Simulation summary

r²SCAN predicts that tetragonal Ru2USi2 (space group I4/mmm, no. 139) has a spin magnetic moment of U of 2.26 μB. Experimentally, it has an ordered moment of 0.03 μB (for U, low temperature ordered moment).